Calculated properties

Ga_Hf near the a-HfO2/a-InGaZn4O7 interface (6.0 Å into the amorphous HfO2 from interface 2, at a site bonded to 6 O) was studied in TASK (remark: one site in one model; a metastable level in HSE06; the glass itself may hold the carrier; a charge may be bound only by the small cell; the same calculation in HSE06 missed its lab check), where its transition level above valence band of amorphous InGaZn4O7 (0/-1) equals 0.29 eV.
Within TASK, substitutional N on an O site with added H near the amorphous Al2O3/amorphous InGaZn4O7 interface (2.2 Å into the amorphous InGaZn4O7 from interface 1) (remark: one site in one model; a metastable level in HSE06; the glass itself may hold the carrier; the passivant doesn't stay bonded at the defect; includes a wider rearrangement of the stack; an unsure charge correction; the same calculation in HSE06 missed its lab check) is found to have a transition level above valence band of amorphous InGaZn4O7 (+4/+3) of 0.80 eV.